We ran PBEsol+DMFT on Ti-site Cd in barium titanium niobium oxide (Ba$_{2}$TiNbO$_{6}$) (Fm$\bar{3}$m) (1 in 4) and found that its maximum PM-phase persistent d-shell moment is 0.134 Bohr magnetons and its maximum instantaneous local moment of a d shell is 1.419 Bohr magnetons. When a neutral Cr vacancy defect in barium chromium oxide (Ba$_{3}$CrO$_{5}$) (I4/mcm) (36-atom cell) is calculated with PBEsol+DMFT (remark: doubtful: the run may have ended in a false, metastable or unconverged electronic or spin state), the maximum PM-phase persistent d-shell moment is 1.665 Bohr magnetons and the maximum instantaneous local moment of a d shell is 2.163 Bohr magnetons.